DFT results

formula	symmetry	system	theory	calculated energy gap [eV]	measured
ZrS2	P63mc, #186	-0.5% biaxial strain in the (0001) plane	DSH	2.0	unstrained ZrS2 (phase not stated): band gap 1.68 eV (single crystal, 298 K, indirect, E perpendicular to c, optical transmission)
ordered Ge0.8Si0.2C	Cm, #8	+0.5% uniaxial strain along [010]	WC	0.0	-